DFT results

Within HSE, In2Al5As6Bi (#160) is found to have a calculated energy band gap of 0.00 eV. Within WC, Sr2Co3Sb4 (#115) is found to have a calculated energy band gap of 0.00 eV. Within GGA-PBEsol, Ti3O (#155) is found to have a calculated energy band gap of 0.00 eV. Au5Ag4Sb (#156) was studied in SOGGA, where its calculated energy band gap equals 0.00 eV. 2H-barium nickelate was studied in DD-r2SCANH, where its calculated energy band gap equals 3.73 eV. NbRh3 (#194) was studied in LDA, where its calculated energy band gap equals 0.00 eV. When unstrained In2O3 (corundum (α), R-3c) is measured, the optical gap is 3.7 eV. rhombohedral indium(III) oxide (+4.5% [1-100]/[11-20] shear strain) was studied in r2SCAN+D4, where its calculated energy band gap equals 1.78 eV. Within SCAN, Pb2Y2ZnW2O12 (#148) is found to have a calculated energy band gap of 2.91 eV.